monoclinic In2NP (space group Cm, No. 8), neutral V_P defect (site 2 of 3), 36-atom cell, μ_i = μ_i(pure element) | HSE06 (remark: doubtful: it includes the strain energy of another functional's geometry) | formation energy 1.55 eV
Zr3NbAl12 (space group P4mm), neutral Zr vacancy (site 1 of 3), 64-atom cell, from the pure elements | rev-vdW-DF2 (remark: doubtful: it includes the strain energy of another functional's geometry) | formation energy 2.52 eV
SnBiSe (space group P3m1), neutral Bi vacancy (next to 3 Bi and 3 Se), 24-atom cell, from the pure elements | r2SCAN (remark: doubtful: it includes the strain energy of another functional's geometry) | formation energy 1.11 eV
BaCu2GeS4 (space group P3121), neutral Cu vacancy, 24-atom cell, from the pure elements | PBEsol | formation energy 0.88 eV
LiAgAl2Se4 (space group I-42m), neutral Al vacancy, 40-atom cell, from the pure elements | AM05 (remark: doubtful: it includes the strain energy of another functional's geometry) | formation energy 4.57 eV
trigonal ordered Hf0.25Zr0.75SSe (space group P3m1, No. 156), neutral V_S defect (next to 1 Hf and 2 Zr), 36-atom cell, μ_i = μ_i(pure element) | PET-OMat-S (machine-learned potential) (remark: doubtful: it includes the strain energy of another functional's geometry) | formation energy 2.70 eV
ZrMo3C2N2 (space group C2/m), neutral C-on-N antisite, 32-atom cell, from the pure elements | HSE06 (remark: doubtful: it includes the strain energy of another functional's geometry) | formation energy 1.71 eV
tetragonal KAgC2 (space group P4/mmm, No. 123), neutral Ag_K defect, 32-atom cell, μ_i = μ_i(pure element) | HSE06 (remark: doubtful: it includes the strain energy of another functional's geometry) | formation energy 2.69 eV
monoclinic ordered NbAs0.25P0.75 (space group Pc, No. 7), neutral V_P defect (site 2 of 3), 32-atom cell, μ_i = μ_i(pure element) | MACE-MPA-0 (machine-learned potential) | formation energy 3.45 eV
rhombohedral Zr4CuC2N (space group R-3m, No. 166), neutral N_C defect, 32-atom cell, μ_i = μ_i(pure element) | HSE06 (remark: doubtful: it includes the strain energy of another functional's geometry) | formation energy -1.76 eV
monoclinic GaAl5As3Sb3 (space group Pm, No. 6), neutral V_Sb defect (site 3 of 3), 24-atom cell, μ_i = μ_i(pure element) | PBEsol | formation energy 3.13 eV
monoclinic ordered In0.625Ga0.375Te0.125Se0.875 (space group Pm, No. 6), neutral V_Se defect (site 3 of 7), 32-atom cell, μ_i = μ_i(pure element) | vdW-DF2 (remark: doubtful: it includes the strain energy of another functional's geometry) | formation energy 1.31 eV
tetragonal HfPt6Ga (space group P4/mmm, No. 123), neutral V_Pt defect (next to 4 Ga and 8 Pt), 32-atom cell, μ_i = μ_i(pure element) | r2SCAN | formation energy 1.28 eV
CsKSeF6 (space group P312), neutral K interstitial, 27-atom cell, from the pure elements | r2SCAN (remark: doubtful) | formation energy -0.54 eV
AuAg14Bi (space group Amm2), neutral Ag vacancy (site 1 of 7), 32-atom cell, from the pure elements | PBEsol | formation energy 1.01 eV
rhombohedral SnSSe (space group R3m, No. 160), neutral H_i defect, 24-atom cell, μ_i = μ_i(pure element) | PBEsol | formation energy 0.19 eV
tetragonal La3Y12Sc (space group P4/mmm, No. 123), neutral Sc_La defect (site 2 of 2), 32-atom cell, μ_i = μ_i(pure element) | r2SCAN | formation energy 0.10 eV
orthorhombic SrPtO3 (space group Cmcm, No. 63), neutral V_O defect (4-fold site), 30-atom cell, μ_i = μ_i(pure element) | PBEsol+D3(BJ)-ATM (remark: doubtful) | formation energy 2.83 eV
hexagonal Hf4GeC2S (space group P-6m2, No. 187), neutral Hf_i defect, 32-atom cell, μ_i = μ_i(pure element) | rMS-RPBEl (remark: doubtful: it includes the strain energy of another functional's geometry) | formation energy 2.44 eV
trigonal ordered Hf0.8Ti0.2S0.8Se1.2 (space group P3m1, No. 156), neutral V_Hf defect (site 3 of 4), 45-atom cell, μ_i = μ_i(pure element) | r2SCAN+D3(BJ) | formation energy 7.94 eV
trigonal ordered Hf0.2Ti0.8SeTe (space group P3m1, No. 156), neutral V_Se defect (site 1 of 5), 45-atom cell, μ_i = μ_i(pure element) | r2SCAN-L (remark: doubtful: it includes the strain energy of another functional's geometry) | formation energy 2.69 eV
MgO8Cl2 (space group P21/c), neutral O vacancy (site 4 of 4), 44-atom cell, from the pure elements | SCAN (remark: doubtful: it includes the strain energy of another functional's geometry) | formation energy 0.88 eV
trigonal Pb6S3Se2Te (space group P-3m1, No. 164), neutral V_Se defect, 36-atom cell, μ_i = μ_i(pure element) | HSE06 | formation energy 2.33 eV
orthorhombic BaMgAl2Si (space group Imm2, No. 44), neutral V_Al defect (4-fold site), 25-atom cell, μ_i = μ_i(pure element) | PET-MAD-S 1.6 (machine-learned potential) | formation energy 1.19 eV